Simulation summary

W3MoS2Se6 (space group P3m1) (+1.6% biaxial strain in the (0001) plane) was studied in LDA (remark: doubtful: the gap is so narrow that the bands may be inverted), where its electron effective mass m* equals 0.66 m_0.

ordered Cd₀.₇₅Zn₀.₂₅Se (space group Pmc2₁) was studied in PET-OMAD-S+D3(BJ) (machine-learned potential), where its energy difference ΔE with respect to the P21 ordered configuration equals -1.237 meV/atom.

L12 AuAg3 (space group Pm-3m) was studied in AM05, where its calculated band gap equals 0.00 eV.

Within PET-MAD-S 1.6 (machine-learned potential), SnAgF₆ (space group P1̄) is found to have a formation enthalpy of -2.14 eV atom⁻¹.

Within PBE0@PBE, Mo2SSe2Te (space group P3m1) (+1% biaxial strain in the (0001) plane) is found to have a calculated smallest direct gap of 1.864 eV.

A free-standing 2D crystal of IrCoCl₆ (+1.5% biaxial strain in its plane) was studied in HSE03, where its calculated band gap equals 2.17 eV.

CsCl-type rhodium aluminide was studied in SevenNet-l3i5 (machine-learned potential), where its average volume per atom equals 13.6 Å³/atom.

AlCu (space group P6̄m2) (-2.25% uniaxial strain along [0001], other dimensions held) was studied in EAM (force field), where its lowest optical phonon frequency at Γ (imaginary shown as negative) equals 160.1 cm⁻¹.